Computed values

When a LiCaLaTeO$_6$(100) slab [Pc] is calculated with r²SCAN, the specific surface energy is 1.0 J/m^2.
We ran r²SCAN on a Be$_2$BPN$_4$(001) slab [Pc] (remark: may be polar) and found that its specific surface energy is 3.0 J/m^2.
When a LaSmGaAlO$_6$(012) slab [Pc] is calculated with r²SCAN, the specific surface energy is 1.5 J/m^2.
When the (001) surface of CaYAlSi [Amm2] is calculated with GGA-PBEsol, the specific surface energy is 0.7 J/m^2.
When a Ca$_4$Ta$_2$O$_9$(10$\bar{2}$) slab [P2$_1$/c] is calculated with r²SCAN, the specific surface energy is 1.2 J/m^2.
We ran r²SCAN on an yttrium oxyorthogermanate(11$\bar{1}$) slab [C2/c] and found that its specific surface energy is 1.2 J/m^2.
We ran r²SCAN on a Sr$_2$MgPt$_2$(001) slab [Immm] and found that its specific surface energy is 0.7 J/m^2.
We ran r²SCAN on a CaMnSiO$_5$(100) slab [C2/c] and found that its specific surface energy is 0.9 J/m^2.
We ran r²SCAN on Pt2CuB (301) [Pnma] and found that its specific surface energy is 1.6 J/m^2.
We ran r²SCAN on an orthorhombic zirconium(IV) nitride(101) slab and found that its specific surface energy is 1.7 J/m^2.
When a Mg$_6$PdHf$_5$Br$_{36}$(10$\bar{1}$2) slab [P321] is calculated with r²SCAN, the specific surface energy is 0.1 J/m^2.
We ran r²SCAN on the (21-30) surface of MgO [P63/mmc] and found that its specific surface energy is 1.9 J/m^2. Experiment gives MgO (phase not stated) a surface energy of 1.2 J/m² (single crystal, effective cleavage initiation energy, approximate mean, precracked and tested at 77 K, double-cantilever beam cleavage).
We ran r2SCAN+rVV10 on a PaOI$_3$(60$\bar{1}$) slab [C2/m] and found that its specific surface energy is 0.1 J/m^2.
When the (11-23) surface of La3ErO6 [R-3] is calculated with r²SCAN, the specific surface energy is 1.1 J/m^2.
When an eta2-CuAl(20$\bar{1}$) slab is calculated with RPBE, the specific surface energy is 1.1 J/m^2.
When a BiMnSbS$_4$(130) slab [Cmc2$_1$] is calculated with r2SCAN+rVV10, the specific surface energy is 0.5 J/m^2.
When the (100) surface of Al2SbAs [Pmc21] is calculated with r2SCAN+rVV10, the specific surface energy is 0.7 J/m^2.
We ran r2SCAN+rVV10 on the (101) surface of BaSrSn2Se4 [P2] and found that its specific surface energy is 0.3 J/m^2.
When a La$_3$AsSe$_3$(10$\bar{1}$0) slab [R3c] is calculated with r²SCAN, the specific surface energy is 0.8 J/m^2.
When a Ti$_2$FeCo$_3$Ga$_2$(210) slab [Pn$\bar{3}$m] is calculated with r²SCAN, the specific surface energy is 2.5 J/m^2.
When a La$_4$NiAg(111) slab [F$\bar{4}$3m] (spin polarization neglected) is calculated with r²SCAN, the specific surface energy is 0.8 J/m^2.
When a WCS(0001) slab [P6$_3$mc] is calculated with r²SCAN (remark: may be polar), the specific surface energy is 0.6 J/m^2.
When a KCuHfSe$_3$(100) slab [P2$_1$/m] is calculated with r²SCAN, the specific surface energy is 0.3 J/m^2.
When a K$_3$Sr$_2$Ca$_2$Bi$_3$F$_{20}$(001) slab [Amm2] is calculated with r²SCAN, the specific surface energy is 0.3 J/m^2.